{"compound": "Ce3Co2Zn2", "space_group": "C2/m, no. 12", "system": "at 9 GPa", "method": "PBEsol", "average volume per atom [A^3/atom]": 17}
{"compound": "ZrSn2Se6", "space_group": "P-3m1, no. 164", "method": "r2SCAN+D3(BJ)", "average volume per atom [A^3/atom]": 26}
{"compound": "K3SeO4F", "space_group": "P-43m, no. 215", "method": "PBEsol", "average volume per atom [A^3/atom]": 18}
{"compound": "ordered Ta0.25Nb0.75As0.5P0.5", "space_group": "C2, no. 5", "system": "+3% biaxial strain in the (001) plane", "method": "r2SCAN", "average volume per atom [A^3/atom]": 17}
{"compound": "In3Se4", "space_group": "R-3m, no. 166", "system": "-1.2% uniaxial strain along [1-100]", "method": "r2SCAN+D3(BJ)", "average volume per atom [A^3/atom]": 25}
{"compound": "Cs3NbO4", "space_group": "Imm2, no. 44", "method": "HSE06", "average volume per atom [A^3/atom]": 27}
{"compound": "CsRbNiBr5", "space_group": "Imm2, no. 44", "method": "PBEsol", "average volume per atom [A^3/atom]": 34}
{"compound": "CaSnS2", "space_group": "P4/nmm, no. 129", "system": "started as Pmn21", "method": "HSE06", "average volume per atom [A^3/atom]": 24}
{"compound": "Mg3Zn3S4Se2", "space_group": "P3m1", "method": "r2SCAN", "average volume per atom [A^3/atom]": 22}
{"compound": "Ti2CrRuN4", "space_group": "P-6m2", "method": "HSE06", "average volume per atom [A^3/atom]": 9}
{"compound": "Hf6CoGa2", "space_group": "P-62m, no. 189", "system": "at 4 GPa", "method": "PET-OMat-S (machine-learned potential)", "average volume per atom [A^3/atom]": 19}
{"compound": "HgMnF6", "space_group": "C2/m", "method": "r2SCAN+rVV10", "average volume per atom [A^3/atom]": 12}
{"compound": "BaCuSO", "space_group": "Pmmm", "method": "r2SCAN+D3(BJ)-ATM", "average volume per atom [A^3/atom]": 20}
{"compound": "InAl3N2P2", "space_group": "P3m1", "method": "OFR2", "average volume per atom [A^3/atom]": 16}
{"compound": "mu-Nb6Co7", "space_group": "R-3m, no. 166", "method": "PET-OMat-S (machine-learned potential)", "average volume per atom [A^3/atom]": 14}
{"compound": "C7H7FO4", "space_group": "P-1, no. 2", "method": "SevenNet-0+D3(BJ) (machine-learned potential)", "average volume per atom [A^3/atom]": 10}